At the vdW-DF-cx level, tetragonal Fe4AsPCl2 in No. 99 (spins ferromagnetic) shows a N(E) within ~0.4 eV of E_F of 0.625 states/eV per atom, a near-E_F spin polarization of -6.07 % and a maximum site-projected spin moment of 2.282 μB.